DFT results

Compound & Space group & System & Method & Remark & Result \\
\hline
a (110) superlattice of rutile TiO2 and GeO2 & - & 2 and 1 cation planes in turn, stress-free, space group Cmmm & DD-PBE0 on r2SCAN+rVV10 geometries & not checked against measurements & computed bandgap energy 3.09 eV \\
wurtzite AlN:Zr with 18.8% cation-site substitution and 6.25% of cation sites vacant for charge compensation & - & cell relaxed to zero stress, single Al$_{36}$Zr$_{9}$N$_{48}$ SQS, all units switched together via the layered hexagonal phase & HSE06 on r2SCAN+rVV10 geometries & - & computed bandgap energy (at the transition state) 2.86 eV \\
perovskite phase of NaNbO$_{3}$ & - & relaxed to zero stress, R3c symmetry & DFT (PBEsol) & this method missed its lab check; functionals give different space groups & computed bandgap energy 2.70 eV \\
Ca/Si co-doped rocksalt Al$_{0.67}$Sc$_{0.33}$N with 4.17% Ca and 4.17% Si on the cation sites & - & zero stress, one Al$_{28}$Sc$_{16}$Si$_{2}$Ca$_{2}$N$_{48}$ special quasirandom structure (SQS) & HSE06 on r2SCAN+rVV10 geometries & this method missed its lab check & computed bandgap energy (counting any defect levels) 2.26 eV \\
wurtzite-structure Al$_{0.75}$Sc$_{0.25}$N with 16.7% of its cation sites occupied by La & - & (0001) film, 0% epitaxial strain, one Al$_{28}$Sc$_{12}$La$_{8}$N$_{48}$ SQS supercell & r2SCAN+rVV10 & the same calculation in HSE06 missed its lab check & computed bandgap energy (counting any defect levels) 2.50 eV \\
wurtzite-structure Al$_{0.75}$Sc$_{0.25}$N with 16.7% of its cation sites occupied by In & - & fully relaxed, one Al$_{28}$Sc$_{12}$In$_{8}$N$_{48}$ SQS, lowest unconstrained polarization switching pathway found for 48 f.u. & HSE06 on r2SCAN+rVV10 geometries & - & computed bandgap energy (at the transition state) 3.67 eV \\
Pca21-phase ZrO$_{2}$ with calcium on 3.12% of its cation sites, 1.56% of its O sites vacant to compensate and a further 1.56% vacant without compensation & - & zero stress, one Zr$_{31}$CaO$_{62}$ special quasirandom structure (SQS) & DFT-LDA & not checked against measurements & computed bandgap energy (counting any defect levels) 1.30 eV \\
bilayer of α-In2Se3 (fourfold side up) on α-In2Se3 (fourfold side down) in AbBcA CaBbC stacking & - & stacking listed bottom to top, anions in uppercase & r2SCAN+rVV10 & not checked against measurements & computed bandgap energy 1.02 eV \\
dysprosium-doped tetragonal ZrO$_{2}$ (space group P42/nmc) with Dy on 18.8% of its cation sites and compensating vacancies on 4.69% of its O sites & - & zero stress, one Zr$_{26}$Dy$_{6}$O$_{61}$ special quasirandom structure (SQS) & r2SCAN meta-GGA & not checked against measurements; the tetragonal cell has distorted in this method; nearer to cubic than to tetragonal; 4f levels left out & computed bandgap energy (counting any defect levels) 4.28 eV \\
antipolar orthorhombic (Pbca) ZrO2 with Mg on 3.12% of the cation sites and compensating vacancies on 1.56% of the O sites & - & clamped to the polar phase's (001) plane at 0% biaxial strain, in its own lowest orientation, one quasi-random Zr31MgO63 cell & r2SCAN+rVV10 & not checked against measurements & computed bandgap energy (counting any defect levels) 4.08 eV \\
HfO$_{2}$ in the monoclinic P21/c structure, Sn content 6.25% of cation sites, uncompensated oxygen-vacancy content 3.12% of oxygen sites & - & zero stress, one Hf$_{30}$Sn$_{2}$O$_{62}$ special quasirandom structure (SQS) & HSE06 hybrid DFT & not checked against measurements & computed bandgap energy (counting any defect levels) 3.99 eV \\
HfO$_{2}$ in the polar orthorhombic Pca2_1 structure with Zr replacing 75% of the cations, the dopants filling adjacent (001) cation planes of the polar phase in turn & - & zero stress, Zr$_{24}$Hf$_{8}$O$_{64}$ supercell, homogeneous polarization switching via the tetragonal phase & HSE06 on r2SCAN+rVV10 geometries & - & computed bandgap energy (at the transition state) 5.88 eV \\
strontium hafnium oxide Sr$_{2}$HfO$_{4}$ & P4$_{2}$/ncm, tetragonal & - & HSE06 on r2SCAN+rVV10 geometries & - & computed bandgap energy 5.43 eV \\
polar Pca2₁ ZrO$_{2}$ containing Gd on 6.25% of cation sites together with compensating O-site vacancies on 1.56% of O sites & - & (001) epitaxial film, +3% biaxial strain, alloy modeled by one Zr$_{30}$Gd$_{2}$O$_{63}$ SQS, polarization reversal of 32 formula units along the lowest path found without constraints & HSE06 on r2SCAN+rVV10 geometries & 4f levels left out & computed bandgap energy (at the transition state) 5.19 eV \\
4-formula-unit perovskite SrTiO$_{3}$ cell containing 1 Al and 1 Nb in place of Ti atoms & - & lowest-energy config. found, stress = 0, SG P4/m & DD-PBE0 on r2SCAN+rVV10 geometries & not checked against measurements & computed bandgap energy 3.10 eV \\
a bilayer of WSSe (S-W-Se from the bottom) in AbA CaC stacking & - & sites lettered from the bottom, anions in capitals & HSE06 on r2SCAN+rVV10 geometries & not checked against measurements & computed bandgap energy 1.39 eV \\